compound & system & theory & remark & result \\
\hline
amorphous mixed oxide of indium, gallium and zinc in the atomic proportions 1:4:1 & O atom (bonded to 2 Ga and 2 Zn; 2.97 Å from the defect) at interstitial H (charge +1; as a hydroxyl; nearest metals Ga at 2.3 Å, Ga at 2.4 Å, Zn at 2.5 Å, Zn at 2.6 Å and Ga at 3.1 Å) & DFT (r2SCAN) & not checked against measurements; a learned potential made the glass; without the cell's charged background, about 0.2 eV higher per unit of positive charge; with the core hole its sign may differ & initial-state contribution to the O 1s binding energy shift from the average over O atoms in the defect-free film 0.51 eV; initial-state O 1s core-level binding energy shift relative to the same atom in the defect-free structure 0.23 eV \\
cubic GaAs & Ga-on-As antisite adjacent to a substitutional S impurity at the As site, charge -1, atom: Ga with 4 Ga at 2.35 to 2.37 Å, part of the defect & PBEsol ΔSCF on r2SCAN geometries & such values missed their lab check, which had only other elements; one k-point can split like atoms by about 0.3 eV & E$_B$(Ga 2p) − E$_B$(Ga 2p, perfect crystal) -1.72 eV \\
hydroxylated m-HfO$_2$(001) (7.6 bridging OH nm⁻²) & reaction O-H* + Ta(NtBu)(NEt2)3 → O-Ta(NtBu)(NEt2)2* + HNEt2 (first ligand exchange), A = 1.06 nm² per surface cell & RPBE//r2SCAN+rVV10 & not checked against measurements & adsorption energy before reaction (negative if bound) 1.09 eV; energy of reaction between isolated reactants and isolated products 0.54 eV; reaction energy from separated reactants to separated products, best site found 0.42 eV; reaction energy to the adsorbed product state, referenced to the separated reactants, before desorption 1.54 eV; energy cost of desorbing the gaseous product from the surface -1.00 eV \\
reaction Rh(acac)(cod)(g) → Rh(s) + Hacac(g) + 4 C2H2(g) + 3/2 H2(g) & Hacac: acetylacetone (enol), acac: acetylacetonate, cod: 1,5-cyclooctadiene & optB88-vdW//rev-vdW-DF2 & this method missed its lab check, putting depositions too far uphill & electronic energy of reaction 9.61 eV; Gibbs free energy of reaction at 200 °C and 1 bar partial pressure of each gas 4.45 eV; Gibbs free energy of reaction at 300 °C and 1 bar partial pressure of each gas 3.54 eV; Gibbs free energy of reaction at 400 °C and 1 bar partial pressure of each gas 2.62 eV \\
(10$\bar{1}$0) face of AlN whose topmost Al atoms each carry one NH$_2$ and whose topmost N atoms each carry one H & band of the bend of NH bonded to three Al (the 4th highest in wavenumber of 4 such; one mode per cell) at the reacting site after the step N-H* + HfCl4 → N-HfCl3* + HCl, in-plane cell area of 0.9 nm² & r2SCAN+rVV10 & not checked against measurements; noisy force constants; the product may have lower forms & infrared intensity I$_⊥$ (per cell, field perpendicular to the surface plane) 3.3 km/mol \\
a free-standing (-111) film of 6 cation layers cut from monoclinic (P21/c) Hf0.5Zr0.5O2 & Hf and Zr in alternate planes, bare, doped with 1 La for Hf and 1 F for O per 44 Å² cell, dopants in the second cation layer & one-shot HSE06 on r2SCAN+rVV10 orbitals and geometries & not checked against measurements & La substitution energy, hexagonal La$_2$O$_3$ and HF consumed and monoclinic HfO$_2$ and H$_2$O produced 0.212 eV per La \\
(001)-oriented SnF$_4$ surface & reaction Sn(acnac)2* + F* + Hacnac(g) → Sn(acnac)3* + HF(g) (acnac = 4-iminopent-2-en-2-olate) at a top Sn atom (originally bonded to 6 F), surface area of 1.65 nm² per cell & rev-vdW-DF2//r2SCAN+rVV10 & not checked against measurements; a state may be metastable & ligand uptake energy (negative = exothermic) 0.14 eV \\
ligand-exchange reaction SiH(CH$_3$)$_2$(N(CH$_3$)$_2$) + AlH$_3$ → SiH$_2$(CH$_3$)(N(CH$_3$)$_2$) + AlH$_2$(CH$_3$) in the gas phase & - & ωB97X-D3(BJ) & - & length of the reacting Si–C bond in the first reactant 1.87 angstrom; MBO of the reacting Si–C bond in reactant 1 1.12; Hirshfeld charge of Si in the first reactant 0.39 e; internuclear distance of the reacting Al–H bond in the second reactant 1.59 angstrom; MBO(Al–H) for the reacting bond in the second reactant 0.95; q(Al) (Hirshfeld, second reactant) 0.49 e \\